Calculated properties

When BaAuSn2Ge in I4mm is calculated with r2SCAN, the principal EFG component Vzz at the Ge site is -5.06 ×10²¹ V/m², the electric field gradient asymmetry η at the germanium nucleus is 0.00, the magnitude of CQ(Ge) is 24.0 MHz and the highest Ge NQR frequency is 4.00 MHz.

We ran r2SCAN+rVV10 on C12H14Cl2I4N2Pb in P21/c and found that its C46 is -1.1 GPa.

We ran r2SCAN+rVV10 on TlAgTeCl6 in P312 and found that its mean Tl Bader volume is 32.4 Å^3, its mean Ag Bader volume is 19.7 Å^3, its mean Te Bader volume is 17.4 Å^3 and its mean Cl Bader volume is 32.5 Å^3.

We ran r2SCAN on Hf2Zr4Ga3C3 in C2/c and found that its partial DOS of Hf 5d states at EF per eV and Hf atom is 0.40, its partial DOS of Zr 4d states at EF per eV and Zr atom is 0.48, its partial DOS of Ga 4s states at EF per eV and Ga atom is 0.024, its partial DOS of Ga 4p states at EF per eV and Ga atom is 0.17 and its partial DOS of C 2p states at EF per eV and C atom is 0.041.

We ran r2SCAN on TaAsO4 in Pc and found that its formation energy is -2.27 eV per atom.

We ran r2SCAN+U on Ba6Y3Cu6Co3O22 in P2/m and found that its per-atom electron population of the occupied Co(3d) states is 6.9, its occupied Co 3d band center relative to the Fermi level is -4.51 eV, its per-atom electron population of the occupied O(2p) states is 5.1 and its occupied O 2p band center relative to the Fermi level is -2.54 eV.

When TiV2Ru3 in P4/mmm is calculated with r2SCAN, the mean Ti Bader volume is 8.9 Å^3, the mean V Bader volume is 9.4 Å^3 and the mean Ru Bader volume is 18.2 Å^3.

We ran r2SCAN+rVV10 on Tl4MgU3Te8 in R-3m and found that its principal EFG component Vzz at the Mg site is -0.14 ×10²¹ V/m², its electric field gradient asymmetry η at the magnesium nucleus is 0.00, its magnitude of CQ(Mg) is 0.673 MHz and its highest Mg NQR frequency is 0.202 MHz.

We ran HSE06 on CsFe2SnBr8 in P1 and found that its calculated direct band gap is 1.93 eV and its calculated energy gap including spin-orbit interaction is 1.86 eV.

When HgZnS2 in I-42d is calculated with r2SCAN, the n-type DOS effective mass is 0.12 m_e, the CB effective density of states at 300 K is 1e+18 cm⁻³, the energy separation to the next conduction band is 2.10 eV, the hole eff. mass is 0.76 m_e, the hole DOS effective mass is 1.0 m_e and the Nv at 300 K is 2.6e+19 cm⁻³.

When Mn3Sb(PO4)4 in Pm is calculated with r2SCAN+U shifted to the HSE06 gap, the long-wavelength refractive index is 1.87, the ion-clamped dielectric constant is 3.50, the real refractive index (589 nm) is 1.91, the static electronic birefringence is 0.129, the Δn at 589 nm is 0.366 and the threshold energy for direct absorption of 1 per micrometer is 1.41 eV.

When SrVF6 in P-1 is calculated with r2SCAN+U, the modulus of elasticity in shear is 22.1 GPa, the elastic modulus is 57.8 GPa, the Poisson ratio (ν) is 0.31, the mass density is 4.19 g/cm³, the bulk modulus −V(∂P/∂V) is 49.5 GPa and the Ranganathan–Ostoja-Starzewski anisotropy index is 1.2.

When YCo2 in P6/mmm is calculated with r2SCAN, the principal EFG component Vzz at the Y site is -4.37 ×10²¹ V/m², the electric field gradient asymmetry η at the yttrium nucleus is 0.00, the principal EFG component Vzz at the Co site is 2.96 ×10²¹ V/m², the electric field gradient asymmetry η at the cobalt nucleus is 0.00, the magnitude of CQ(Co) is 30.1 MHz and the highest Co NQR frequency is 6.44 MHz.

We ran r2SCAN+rVV10 on ZnHSe in C2/m and found that its per-atom electron population of the occupied Zn(3d) states is 10, its mean energy of the filled zinc 3d states measured from the valence band edge is -6.43 eV, its per-atom electron population of the occupied H(1s) states is 1.0, its mean energy of the filled hydrogen 1s states measured from the valence band edge is -5.03 eV, its per-atom electron population of the occupied Se(4p) states is 5.1 and its mean energy of the filled selenium 4p states measured from the valence band edge is -2.20 eV.

When Hf2Ir2Al in Immm is calculated with r2SCAN, the magnitude of CQ(Al) is 19.1 MHz and the highest Al NQR frequency is 5.35 MHz.

When La2Ni4SnGe3 in P-4m2 is calculated with r2SCAN, the ρλ product along the least favorable axis is 19.7 ×10⁻¹⁶ Ω m².

When CaAu3Zn2 in Cmcm is calculated with r2SCAN, the imaginary dielectric function ε2 (interband only) at 0.5 eV is 82, the imaginary dielectric function ε2 (interband only) at 0.75 eV is 43, the imaginary dielectric function ε2 (interband only) at 1 eV is 30, the imaginary dielectric function ε2 (interband only) at 1.25 eV is 33, the imaginary dielectric function ε2 (interband only) at 1.5 eV is 30 and the imaginary dielectric function ε2 (interband only) at 2 eV is 17.

We ran r2SCAN+U on CaNiO3 in P63mc and found that its V/N is 11.2 Å3/atom.

We ran r2SCAN on GdB2C2 in P4/mbm and found that its K0 is 180 GPa.

We ran r2SCAN+rVV10 on LaRhTe in F-43m and found that its Pugh's ratio B/G is 2.76, its longitudinal sound velocity is 4.20 km/s, its shear wave velocity is 2.08 km/s, its average acoustic velocity is 2.33 km/s, its θD is 237 K and its κ_min is 0.54 W m-1 K-1.

When copper cobalt sulfide (CuCo2S4) in Fd-3m is calculated with r2SCAN, the imaginary dielectric function ε2 (interband only) at 3 eV is 9.5 and the imaginary dielectric function ε2 (interband only) at 5 eV is 2.6.

When Tl2CuAsO4 in P21 is calculated with r2SCAN, the mean Tl Bader volume is 29.2 Å^3, the mean Cu Bader volume is 14.9 Å^3, the mean As Bader volume is 7.7 Å^3 and the mean O Bader volume is 15.1 Å^3.

We ran r2SCAN+U on Ba3Mn2MoO9 in P-3m1 and found that its ρλ product along the least favorable axis is 457 ×10⁻¹⁶ Ω m² and its degree of spin polarization of the current is 100 %.

We ran r2SCAN on Pd4Ag2Au3 in C2/m and found that its plasma energy is 5.62 eV, its root-mean-square Fermi velocity is 6.95 ×10⁵ m/s, its product of resistivity and mean free path is 12.1 ×10⁻¹⁶ Ω m², its ωp,min is 5.30 eV, its maximum plasma frequency is 5.89 eV and its product of resistivity and electron mean free path along the most favourable axis is 11.1 ×10⁻¹⁶ Ω m².